First-principles data

Cu1 I1 in C2/m, #12; PBEsol+D3(BJ)-ATM; lowest optical phonon at the zone centre (negative if imaginary) -73.24 cm⁻¹